Computed values

formula, space group, system, method, remark, result
strontium metavanadate, "P-31m, trigonal", -, r2SCAN meta-GGA, -, V–O nearest-neighbor distance 1.86 Å; Sr–O nearest-neighbor distance 2.54 Å
Ba2LaGaSe5, "P-1, triclinic", -, r2SCAN + spin-orbit coupling, -, valence-band spin splitting Δ_v 0.00 meV; valence-band spin-splitting strength α_v 0.00 eV Å; SOC-induced conduction-band spin splitting 0.00 meV; conduction-band spin-splitting constant α 0.00 eV Å
SrHPO3·H2O, "P21/c, monoclinic", -, r2SCAN+rVV10, -, density of states effective mass of holes 8.7 m_e; N_v at 300 K 6.4e+20 cm^-3; energy offset between the first and second valence bands 0.00 eV
YZr, "Pbcm, orthorhombic", -, r2SCAN meta-GGA, -, ρλ product along the least favorable axis 30.1 ×10⁻¹⁶ Ω m²; current spin polarization 9 %
Sr2GaAsTe5, "Cmc21, orthorhombic", -, r2SCAN+rVV10, -, effective mass of holes in the a direction 0.25 m_e; c-axis hole effective mass 0.27 m_e
Ba2In5Sn3, "Ibam, orthorhombic", Mössbauer hyperfine parameters of 119Sn, r2SCAN meta-GGA, -, ⟨δ⟩ relative to CaSnO3 or SnO2 2.17 mm/s
Sc6SiAs2Se3, C2/m, -, r2SCAN meta-GGA, -, Sc 3d partial density of states at the Fermi level per eV per Sc atom 0.55; Si 3p partial density of states at the Fermi level per eV per Si atom 0.084; As 4s partial density of states at the Fermi level per eV per As atom 0.003; As 4p partial density of states at the Fermi level per eV per As atom 0.059; Se 4p partial density of states at the Fermi level per eV per Se atom 0.058
TaV2MoO6, "R3, rhombohedral", -, r2SCAN+U, -, V/N 11.3 Å^3/atom
YAg2InS4, Imma, -, r2SCAN meta-GGA, -, electron effective mass 0.30 m_e
NiIrB, "F-43m, cubic", -, r2SCAN meta-GGA, -, R(450 nm) 52 %; R(550 nm) 67 %; R(633 nm) 68 %; R(650 nm) 67 %
Li3Tm3ZrS8, "R-3m, rhombohedral", -, r2SCAN meta-GGA, -, energy offset between the first and second valence bands 0.01 eV
KCu3Se2, C2/m, -, r2SCAN shifted to the HSE06 gap, -, static refractive index n(0) 2.79; electronic dielectric constant 7.81; refractive index at 589 nm 3.19; long-wavelength refractive-index anisotropy 0.125; Δn at 589 nm 0.226; photon energy at which the direct absorption coefficient reaches 1 μm⁻¹ 1.13 eV
Ca3Zn2Si4, "C2/m, monoclinic", -, r2SCAN meta-GGA, -, R(450 nm) 42 %; R(550 nm) 43 %; R(633 nm) 39 %; R(650 nm) 39 %
RbZnTiCl6, C2, -, r2SCAN+U+rVV10, -, enthalpy of formation -1.80 eV atom⁻¹
Y2AuZn3, Fmmm, -, r2SCAN meta-GGA, -, enthalpy of formation -0.59 eV atom⁻¹
SrCo2GeN, "Cmcm, orthorhombic", -, r2SCAN meta-GGA, -, Sr 4d partial density of states at the Fermi level per eV per Sr atom 0.16; Co 3d partial density of states at the Fermi level per eV per Co atom 0.61; Ge 4s partial density of states at the Fermi level per eV per Ge atom 0.024; Ge 4p partial density of states at the Fermi level per eV per Ge atom 0.14; N 2p partial density of states at the Fermi level per eV per N atom 0.19
ZnIn5S8, "F-43m, cubic", -, r2SCAN meta-GGA, -, interband contribution to ε_2 at 3 eV 0.93; interband contribution to ε_2 at 5 eV 7.6
Tb4IrIn, "F-43m, cubic", -, r2SCAN meta-GGA, -, n(In 5p) per atom summed over filled states 2.4; DOS-weighted average of E − E_F over occupied In 5p states -2.09 eV
NiIrZnSn, "F-43m, cubic", -, r2SCAN meta-GGA, -, Ir–Sn nearest-neighbor distance 2.67 Å; Ni–Zn nearest-neighbor distance 2.67 Å
K2Mn2O3, "P21/c, monoclinic", -, HSE06 hybrid DFT, -, calculated minimum direct band gap 2.67 eV
C18H16IS8, "P-1, triclinic", -, r2SCAN+rVV10, -, C–H nearest-neighbor distance 1.08 Å; nearest-neighbour C–C distance 1.34 Å; C–S nearest-neighbor distance 1.72 Å; H–I nearest-neighbor distance 2.69 Å
RbAg2HfF8, C2/m, -, r2SCAN shifted to the HSE06 gap, -, calculated blueshift of the absorption onset from the bandgap 0.00 eV; photon energy at which the direct absorption coefficient reaches 10 μm⁻¹ 1.02 eV; direct absorption coefficient at 589 nm 0.091 per μm; theoretical maximum power conversion efficiency of a 0.5 μm thick solar cell from direct absorption 13.7 %
La2Ir, "Pnma, orthorhombic", -, r2SCAN meta-GGA, -, mean Bader effective charge Q_B of La 1.13 e; mean Bader effective charge Q_B of Ir -2.27 e
Sn3Bi2Sb6, "R-3m, rhombohedral", -, r2SCAN+rVV10, "metallic, and in good metals electrons carry most of the heat", B/G 1.55; compressional wave velocity 3.17 km s⁻¹; v_t 1.86 km s⁻¹; Debye sound velocity v_D 2.07 km s⁻¹; Debye temp. 196 K; amorphous limit of the lattice thermal conductivity 0.39 W/m·K
SrFeZnGa2, "P4/mmm, tetragonal", -, r2SCAN meta-GGA, -, n(Fe 3d) per atom summed over filled states 7.0; DOS-weighted average of E − E_F over occupied Fe 3d states -2.60 eV; n(Zn 3d) per atom summed over filled states 10; DOS-weighted average of E − E_F over occupied Zn 3d states -7.37 eV; n(Ga 4s) per atom summed over filled states 1.4; DOS-weighted average of E − E_F over occupied Ga 4s states -6.40 eV
La2Ga3Si, "Pmm2, orthorhombic", -, r2SCAN meta-GGA, "metallic, and in good metals electrons carry most of the heat", B/G 1.27; compressional wave velocity 5.13 km s⁻¹; v_t 3.18 km s⁻¹; Debye sound velocity v_D 3.51 km s⁻¹; Debye temp. 366 K; amorphous limit of the lattice thermal conductivity 0.79 W/m·K
Cu3SnO4, "I-42m, tetragonal", Mössbauer hyperfine parameters of 119Sn, r2SCAN meta-GGA, -, Sn Mössbauer shift δ (w.r.t. CaSnO3 or SnO2) 0.77 mm/s; ΔE_Q(Sn) -0.50 mm/s; electric field gradient V_zz at Sn 5.98 ×10²¹ V/m²; η_Q(Sn) 0.00
Na2(OH)I, P21/m, -, r2SCAN meta-GGA, -, energy offset between the first and second valence bands 0.03 eV
Cs2RaBr4, "I-42d, tetragonal", -, r2SCAN+rVV10, -, Ra–Br nearest-neighbor distance 3.39 Å; Cs–Br nearest-neighbor distance 3.51 Å
CrB-type ThPt, -, -, r2SCAN meta-GGA, -, interband contribution to ε_2 at 3 eV 10; interband contribution to ε_2 at 5 eV 10
CdGa4As4S, R3m, -, r2SCAN meta-GGA, -, electron DOS mass m_de 0.063 m_e; conduction-band effective DOS at 300 K 3.9e+17 cm^-3; energy distance from the lowest conduction band to the next 0.33 eV; hole effective mass 0.54 m_e; density of states effective mass of holes 1.2 m_e; N_v at 300 K 3.3e+19 cm^-3
Ag3AuZn2, "C2/m, monoclinic", -, r2SCAN meta-GGA, -, DOS at E_F with SOC 0.28 per eV per atom